Simulation summary

transition-state theory on rev-vdW-DF2//r2SCAN+rVV10 predicts that the reaction [C4H10Si]H* + Ru(EtCp)2 → [C4H10Si]Ru(EtCp)* + EtCpH (Ru(EtCp)2 = bis(ethylcyclopentadienyl)ruthenium) at a full inhibitor layer of butylsilane (bound by SiH3(nBu) → SiC4H11* + ½ H2; 5.6 per nm²), less one molecule per cell, on bare TiN(100) (1.78 nm² cell, gas at 10 Pa) (remark: not checked against measurements; from a constrained structure, not a true saddle; other bonds change too; the final products' energy is unknown; with estimated vibrations) has a base-10 logarithm of the per-site net rate in s⁻¹ at 150 °C, assuming no competing reactions of -62.4, a base-10 logarithm of the per-site net rate in s⁻¹ at 250 °C, assuming no competing reactions of -50.6 and a base-10 logarithm of the per-site net rate in s⁻¹ at 350 °C, assuming no competing reactions of -42.6. transition-state theory on r2SCAN+rVV10 predicts that the reaction [C4H10O3P]H* + HfI4 → [C4H10O3P]HfI3* + HI at a full inhibitor layer of butylphosphonic acid (bound by BuPO3H2 + OH* → PC4H10O3* + H2O; 3.3 per nm²) on amorphous HfO2 with 6.7 OH per nm² (1.19 nm² cell, gas at 10 Pa) (remark: not checked against measurements; one patch of a glass that a learned potential made; with estimated vibrations) has a log10 of the prefactor of desorption of the gaseous product in s⁻¹ at 250 °C of 14.8 and a log10[k_des(product) (s⁻¹)] at 250 °C of 10.2. transition-state theory on optB88-vdW//r2SCAN+rVV10 predicts that bis(1-dimethylamino-2-propoxo)nickel adsorbed on methylated a-SiO2 slab modeling SiOCH, bearing 2.8 Si-CH3 groups and 1.4 OH groups per nm² (1.45 nm² slab cell, gas phase at 10 Pa) (remark: not checked against measurements; one patch of a glass that a learned potential made; the slab may have a lower form) has a log10 of the equilibrium fractional coverage of the molecular (non-dissociated) precursor state at 250 °C, ignoring its reactions of -0.6. optB88-vdW//r2SCAN+rVV10 gives (cyclopentadienyl)tris(dimethylamido)hafnium adsorbed on a full inhibitor layer of butanethiol (bound by BuSH → C4H9S* + ½ H2; 6.1 per nm²), less one molecule per cell, on bare W(110) (1.48 nm² cell) (remark: not checked against measurements; the reference layer relaxed to a lower form) an adsorption energy of the intact molecule, negative when bound of -0.84 eV. transition-state theory on r2SCAN+rVV10 gives Co(CO)3(NO) adsorbed on bare Ru(0001) (1.01 nm² cell) an Arrhenius activation energy of molecular desorption at 250 °C of 4.16 eV, a log10 of the pre-exponential factor for molecular desorption in s⁻¹ at 250 °C of 20.1, a decadic logarithm of the molecular desorption rate constant in s⁻¹ at 150 °C of -29.6, a decadic logarithm of the molecular desorption rate constant in s⁻¹ at 250 °C of -20.0, a decadic logarithm of the molecular desorption rate constant in s⁻¹ at 350 °C of -13.6 and a decadic logarithm of the molecular desorption rate constant in s⁻¹ at 450 °C of -9.0.